Calculated properties

tetragonal indium bismuth arsenide (In2BiAs) [P-4m2, no. 115]; r2SCAN+rVV10; bulk modulus B: 47 GPa
trigonal titanium niobium oxide (TiNb2O6) [P321, no. 150]; HSE06; theoretical band-gap energy: 0.16 eV
(211) orthorhombic intermetallic NbVCo surface [Amm2, no. 38]; r2SCAN; surface energy: 2.85 J/m^2
monoclinic hafnium zirconium oxide (Hf2ZrO) [Cc, no. 9]; r2SCAN; ΔEf: -1.50 eV/atom